Calculated properties

* the gas-phase dissociation Mo(CO)5(OH2) → Mo(CO)5 + H2O: ωB97M-V//ωB97X-D3(BJ) (remark: not checked against measurements) 0 K bond dissociation energy 0.75 eV
* first intermediate in the aqueous cleavage of the Si-O bond of Si(OSiH3)3-OSiH3 (a cluster model of SiO2) by HF with H3O⁺, 3 further explicit waters, etchant at 1 mol/L, its parts already together, associative path; at this point: adduct: B3LYP-D4/C-PCM Si–O distance to the leaving group 1.774 Å, length of the new Si-F bond 1.750 Å, angle of the new bond relative to the bond to the leaving group 179 degrees
* N_O in low-density a-InGaZnO₄ (4.75 g/cm³), on a threefold-coordinated O site with Ga (1.83, 1.85 Å) and Zn (1.90 Å) neighbors in the pristine host: DD-PBE0 (remark: a learned potential made the glass; not checked against measurements, and a related check on crystals missed; a single hole may be bound too weakly; one site in one model) (0/-) defect level below the bottom of the conduction band 0.84 eV, (0/-) defect level above the top of the valence band 3.30 eV
* clean bixbyite Y₂O₃(111) surface, O atom (in C2H3O2; bonded to C, and to 2 Y of the surface) of reacted acetic acid (split into C2H3O2 (on Y) and H (on O)), surface coverage 0.52 nm⁻²: r2SCAN+rVV10 (remark: other products may be lower) d(O–C) 1.29 Å, minimum O–Y bond distance to the substrate 2.50 Å, length of the longest bond from oxygen to surface yttrium 2.55 Å, z − z(top heavy atom of the adsorbate-free surface) 0.6 Å
* antifluorite Ir₂P: optB88-vdW//rev-vdW-DF2 (remark: not checked against measurements) ΔG_f at T = 200 °C (harmonic, reference states: solid Ir, black P) -0.318 eV atom⁻¹, ΔG_f at T = 300 °C (harmonic, reference states: solid Ir, black P) -0.317 eV atom⁻¹, ΔG_f at T = 400 °C (harmonic, reference states: solid Ir, black P) -0.316 eV atom⁻¹
* Cu3Au-type HfIr₃, (001) single crystal, transport along [100], fully diffuse surface scattering (p = 0): r2SCAN + a Boltzmann size-effect model (remark: not checked against measurements; its bulk resistivity comes from a calculation that missed its lab check) thin-film resistivity at 295 K and 5 nm thickness 19.8 uOhm cm, thin-film resistivity at 295 K and 10 nm thickness 15.3 uOhm cm, thin-film resistivity at 295 K and 20 nm thickness 12.9 uOhm cm
* the reaction CH3CNHCH2* → CH3CNHCH* + H* on Ru(10-15): rev-vdW-DF2 C-H bond length in the transition state (breaking bond) 1.38 Å, imaginary frequency of the transition state (magnitude, rigid slab) 515 cm⁻¹, transition-state net Bader charge of the adsorbate -0.47 e, ZPE correction to the forward barrier -0.19 eV
* a-SiCN:H with 39 at.% H (modeled as Si₃₆N₂₂C₂₈H₅₄), reaction Si-H + HF → Si-F + H2 of one molecule with one Si-H bond, lowest obtained in a survey of bonds of the same type: rev-vdW-DF2 on r2SCAN+rVV10 geometries (remark: the same calculation in r2SCAN+rVV10 missed its lab check on reaction energies; the glass is a bond-switching model) E_products − E_reactants (free molecule and empty glass as reactants, byproduct removed to the gas phase) -1.51 eV
* amorphous SiO₂ with a methylated surface, used as a model of SiOCH, having 2.8 Si-CH₃ and 1.4 OH per square nanometer, reaction O-H* + Ru(EtCp)2 → O-Ru(EtCp)* + EtCpH (Ru(EtCp)2 = bis(ethylcyclopentadienyl)ruthenium) at a full inhibitor layer of benzoic acid (bound by PhCOOH + OH* → C7H5O2* + H2O; 0.7 per nm²), at a gas pressure of 10 Pa, in a 1.45 nm² simulation cell: transition-state theory on HSE06-D3(BJ)//r2SCAN+rVV10 (remark: not checked against measurements; one patch of a glass that a learned potential made; the separated products may be too high; the slab may have a lower form; with estimated vibrations) Arrhenius activation energy for desorption of the gaseous product at 250 °C 1.13 eV, lg(k_des/s⁻¹) for gaseous product desorption, T = 250 °C 8.3
* Ir(EtCp)(cod) adsorbed on Al/Ir-terminated IrAl(110), cod: 1,5-cyclooctadiene: rev-vdW-DF2 adsorption zero-point energy difference, adsorbed minus free state -0.05 eV, adsorbate net charge from Bader charge analysis 0.02 e, work function change upon adsorption at one adsorbate per 1.79 nm² -0.70 eV, highest harmonic vibrational frequency of the adsorbate 3152 cm⁻¹
* CoSi₂(111) (bare, Si-Co-Si termination), C atom (bonded to 2 H, C and Al, and to Co of the surface) of intact adsorbed AlEt3, surface coverage 0.91 nm⁻²: PBEsol ΔSCF on r2SCAN+rVV10 geometries (remark: not checked against measurements; at best metastable, as a reacted form is lower) core-level C 1s binding-energy shift (relative to C bonded to 2 H, C and Al in gaseous AlEt3, after adding the adsorbate-free surface's work function) -0.16 eV
* gas-phase reaction Ti(NMe2)3(NiPr2) → Ti(NHiPr)(NMe2)3 + propene: r2SCAN-D4//PBE0-D3(BJ) (remark: not checked against measurements) ΔH(298 K) of reaction 69.3 kJ mol⁻¹
* [Cu(H₂O)₆]²⁺ + C₃H₅NO₂S²⁻ = [Cu(C₃H₅NO₂S)(H₂O)₃] + 3 H₂O (aqueous), ligand, in any protonation state: L-cysteinate: r2SCAN-D4/SMD//B3LYP-D4 with 12 explicit outer waters (remark: the same calculation in ωB97M-V/SMD missed its lab check; the method's mean absolute error on like measurements is 1.9 log units) decadic logarithm of the complexation constant at 25 °C 23.2
* surface dissociation step Ti(NH₂)Cl₂* + * → Ti(NH₂)Cl* + Cl* on N/Ti-terminated TiN(100): harmonic transition-state theory on rev-vdW-DF2 (remark: this method missed its lab check on barriers) log10 of the rate constant of the forward reaction in s⁻¹ at 200 °C 3.3, log10 of the rate constant of the forward reaction in s⁻¹ at 300 °C 5.0, log10 of the rate constant of the forward reaction in s⁻¹ at 400 °C 6.1, log10 k_b (s⁻¹ per site, unit coverages) at 300 °C 10.7
* In-Ga-Zn oxide (amorphous, 5:1:3 metal atomic ratio), In atom (bonded to 5 O; 2.82 Å from the defect) at an O vacancy (charge +2; the missing O was bonded to 3 In and 1 Zn; nearest metals In at 2.3 Å, In at 2.7 Å, Zn at 2.7 Å, In at 2.8 Å and In at 3.4 Å): r2SCAN (remark: not checked against measurements; a learned potential made the glass; includes a lasting rearrangement of the glass; without the cell's charged background, about 0.2 eV higher per unit of positive charge; with the core hole its sign may differ) initial-state In 1s core-level binding energy shift relative to the In average in the defect-free film -0.02 eV, initial-state In 1s core-level binding energy shift relative to the same atom in the defect-free structure -0.27 eV
* amorphous organosilicate dielectric (SiCOH) averaging 0.33 methyl groups per silicon atom (simulated as Si₃₀C₁₀O₅₅H₃₀), reaction Si-O + H2 → Si-H + H-O of one molecule with one Si-O bond, one site chosen for a low-lying TS, d(Si–O) = 1.63 Å, ∠Si–O–Si = 126°, 4 O on the attacked Si, 2 Si on the leaving O: PBE0-D3(BJ) on r2SCAN+rVV10 geometries (remark: the glass is a bond-switching model) calculated zone-centre energy gap of the cell prior to the molecule's arrival 8.08 eV, calculated supercell band gap at Γ with the unreacted molecule nearby 8.13 eV, calculated Γ-point band gap of the cell at the transition state 8.12 eV, calculated HOMO–LUMO gap of the product cell at Γ 8.10 eV
* Al (Fm3̄m), S occupying an off-center position inside the Al vacancy, supercell with 108 lattice sites: r2SCAN (remark: not checked against measurements) stabilisation energy ΔE with respect to interstitial sulfur (any substituted host atom moved to the bulk) 1.25 eV
* Si, carbon-vacancy complex (C(Si)–V(Si)), charge -1, spin 1/2, about Cs symmetry, nucleus: Si with 3 Si at 2.33 to 2.34 Å, with the most spin: PBEsol on HSE06 geometries (remark: the isotropic part lacks core polarization) isotropic part of the ²⁹Si hyperfine tensor -233 MHz, anisotropic ²⁹Si hyperfine constant b (A∥ = a + 2b) -42.5 MHz
* the gas-phase ion-pair formation e⁻ + SiHFI2 → SiFI2⁺ + H⁻ + e⁻: CCSD(T)//ωB97X-D3(BJ) (remark: not checked against measurements) thermodynamic threshold (T = 0 K) 10.54 eV
* rearranged fluorinated (101̄0)-oriented wurtzite ZnO surface with F, after adsorption of 3.0 × 10¹⁴ HF molecules/cm², reaction HF(g) → HF(surface, split or whole), periodic surface cell, 1.34 nm² in area: rev-vdW-DF2//r2SCAN+rVV10 (remark: not checked against measurements; a rebuilt layer, which a real surface needn't reach) coverage-averaged reaction energy, 0 → this coverage -1.01 eV, mean energy of reaction for raising the coverage from 1.5 per nm² to this value -0.84 eV
* Cu(111)-mediated conversion of the BOC(CH₃)(CHC(CH₃)(O)) adsorbate to acetylacetonate and B adspecies, acac: acetylacetonate: harmonic transition-state theory on rev-vdW-DF2 (remark: this method missed its lab check on barriers) log10 of the rate constant of the forward reaction in s⁻¹ at 200 °C -9.2, log10 of the rate constant of the forward reaction in s⁻¹ at 300 °C -5.4, log10 of the rate constant of the forward reaction in s⁻¹ at 400 °C -2.7, log10 k_b (s⁻¹ per site, unit coverages) at 300 °C 9.9
* an adatom of Pt on free-standing monolayer 2H-MoTe2: rev-vdW-DF2 q at E_F = E_VBM + E_g/2 0.00 e
* gas-phase reaction SeH(iPr) → SeH2 + propene: r2SCAN-D4//PBE0-D3(BJ) (remark: not checked against measurements) ΔH(298 K) of reaction 84.5 kJ mol⁻¹
* reaction of adsorbed Hf(NH)Br₂ to give adsorbed Hf(HBr)NBr on a slab of HfN(100) terminated by Hf/N: harmonic transition-state theory on RPBE//rev-vdW-DF2 (remark: the program warned about an electronic state; probably too high; only an estimate, as no saddle converged) log10 of the rate constant of the forward reaction in s⁻¹ at 200 °C -18.9, log10 of the rate constant of the forward reaction in s⁻¹ at 300 °C -13.1, log10 of the rate constant of the forward reaction in s⁻¹ at 400 °C -9.0, log10(k_rev/s⁻¹) at 300 °C 9.3